With DFT-r2SCAN, we obtain for Mg3STe2 (space group No. 44) a shear modulus (Hill average) of 16.07 GPa, a Young's modulus (Hill average) of 42.97 GPa, a Poisson's ratio (Hill average) of 0.337, a longitudinal speed of sound in a polycrystal of 4.397 km/s and a transverse speed of sound in a polycrystal of 2.182 km/s.
Calculations on MnNiY (space group No. 51) with HISS yield a density of states within about 0.2 eV of the Fermi level of 0.427 states/eV per atom.